## CdHg2Se2Te (space group #36)
Stillinger-Weber (force field) results
lowest q = 0 optical phonon frequency ν_opt (minus sign if imaginary): 47.73 cm^-1

## CsRbCd2Bi2 (space group #99), same cell size and shape as CsRbMg2Bi2
PBEsol results
lowest q = 0 optical phonon frequency ν_opt (minus sign if imaginary): 20.17 cm^-1

## Au2AgCu (space group P4/mmm)
PET-MAD-S 1.6 (machine-learned potential) results
lowest q = 0 optical phonon frequency ν_opt (minus sign if imaginary): 61.54 cm^-1

## ZnCdO2 (space group #123), +3.6% strain applied along the [001] axis
PBEsol+U results
lowest q = 0 optical phonon frequency ν_opt (minus sign if imaginary): -220.4 cm^-1

## alpha-SnSe (space group #62)
optB88-vdW results
lowest q = 0 optical phonon frequency ν_opt (minus sign if imaginary): 17.62 cm^-1

## chalcopyrite AuInTe2
r2SCAN results
lowest q = 0 optical phonon frequency ν_opt (minus sign if imaginary): 15.86 cm^-1

## BaCdAl (space group #139)
r2SCAN results
lowest q = 0 optical phonon frequency ν_opt (minus sign if imaginary): 68.10 cm^-1

## POBr (space group #129)
HSE06+D3(BJ) results
lowest q = 0 optical phonon frequency ν_opt (minus sign if imaginary): -408.3 cm^-1

## Mn2RuSi (space group Pmmm)
PET-OMat-S (machine-learned potential) results
lowest q = 0 optical phonon frequency ν_opt (minus sign if imaginary): 136.4 cm^-1

## PtPdSi4 (space group #123), under an applied pressure of 5 GPa
HSE06 results
lowest q = 0 optical phonon frequency ν_opt (minus sign if imaginary): 71.41 cm^-1

## CuPt-ordered InAlP2 (space group #160), under an applied pressure of 6 GPa
PBEsol results
lowest q = 0 optical phonon frequency ν_opt (minus sign if imaginary): 60.33 cm^-1
lattice thermal conductivity (κ_xx + κ_yy + κ_zz)/3 at 300 K: 28.50 W/m·K
phonon thermal conductivity perpendicular to the c-axis at 300 K: 31.45 W/m·K
c-axis lattice thermal conductivity at 300 K: 22.59 W/m·K
average κ_L at 300 K (isotopically pure): 28.57 W/m·K

## Sn3GeO8 (space group #115), biaxial ε_∥ = -2%, (110) plane
r2SCAN results
lowest q = 0 optical phonon frequency ν_opt (minus sign if imaginary): 47.73 cm^-1
average high-frequency dielectric constant: 3.753
direction-averaged n(0): 1.937

## Ga5Al2NAs6 (space group #160)
PBEsol results
lowest q = 0 optical phonon frequency ν_opt (minus sign if imaginary): 32.50 cm^-1

## Li2HgCl3I (space group P1)
PET-OMat-S (machine-learned potential) results
lowest q = 0 optical phonon frequency ν_opt (minus sign if imaginary): 36.91 cm^-1

## Ag2TeBr6 (space group R-3), on the lattice of Ag2TeCl6
HSE06+D3(BJ) results
lowest q = 0 optical phonon frequency ν_opt (minus sign if imaginary): 27.54 cm^-1

## ZrTiNi (space group #129), same cell size and shape as ZrTiPd
PBEsol results
lowest q = 0 optical phonon frequency ν_opt (minus sign if imaginary): 54.59 cm^-1

## CoTe (space group #194)
LDA results
lowest q = 0 optical phonon frequency ν_opt (minus sign if imaginary): 106.2 cm^-1

## RhCo7 (space group #225), same cell size and shape as RhCu7
PBEsol results
lowest q = 0 optical phonon frequency ν_opt (minus sign if imaginary): 87.35 cm^-1

## Cr3Si (space group #225), uniaxial [001] strain of +1.6%, laterally clamped
SevenNet-0 (machine-learned potential) results
lowest q = 0 optical phonon frequency ν_opt (minus sign if imaginary): -44.11 cm^-1

## Cd5SSe4 (space group #160)
PBEsol results
lowest q = 0 optical phonon frequency ν_opt (minus sign if imaginary): 24.33 cm^-1

## Sr6Ca2N4Se (space group #160), biaxial ε_∥ = +1.6%, (0001) plane
HSE06 results
lowest q = 0 optical phonon frequency ν_opt (minus sign if imaginary): 65.28 cm^-1

## AuCu2Sn (space group #119)
PET-OMat-S (machine-learned potential) results
lowest q = 0 optical phonon frequency ν_opt (minus sign if imaginary): 75.94 cm^-1

## Co2AlSi (space group #225), +1.6% biaxial strain in (110), no Poisson relaxation
r2SCAN results
lowest q = 0 optical phonon frequency ν_opt (minus sign if imaginary): 230.1 cm^-1

## Rb2PoI6 (space group #87)
SG4 results
lowest q = 0 optical phonon frequency ν_opt (minus sign if imaginary): 16.46 cm^-1
average high-frequency dielectric constant: 5.223
direction-averaged n(0): 2.285

## Ti2SSeTe2 (space group #156)
r²SCAN+rVV10 results
lowest q = 0 optical phonon frequency ν_opt (minus sign if imaginary): 23.07 cm^-1

## Mg2Al2Te4Se (space group #164), uniaxial [1-100] strain of +1%, laterally clamped
vdW-DF2 results
lowest q = 0 optical phonon frequency ν_opt (minus sign if imaginary): -44.52 cm^-1

## NbPt (space group #51), under +5.4% shear between [010] and [001]
r2SCAN results
lowest q = 0 optical phonon frequency ν_opt (minus sign if imaginary): 81.26 cm^-1

## SrZnO2 (space group R-3m)
PBEsol+U results
lowest q = 0 optical phonon frequency ν_opt (minus sign if imaginary): 115.3 cm^-1
average high-frequency dielectric constant: 3.373
direction-averaged n(0): 1.837
n_e − n_o: 0.114

## TaGe (space group #109), same cell size and shape as TaP
r2SCAN results
lowest q = 0 optical phonon frequency ν_opt (minus sign if imaginary): 105.6 cm^-1

## CdBeSSe (space group #31), biaxial ε_∥ = +2.4%, (001) plane
r2SCAN results
lowest q = 0 optical phonon frequency ν_opt (minus sign if imaginary): 49.57 cm^-1
average high-frequency dielectric constant: 5.626
direction-averaged n(0): 2.372

## Sr4OSe3 (space group #47)
MACE-MPA-0 (machine-learned potential) results
lowest q = 0 optical phonon frequency ν_opt (minus sign if imaginary): -106.9 cm^-1

## SnGe12Si3 (space group P3m1), +1.5% biaxial strain in the (0001) plane
PBEsol results
lowest q = 0 optical phonon frequency ν_opt (minus sign if imaginary): 31.38 cm^-1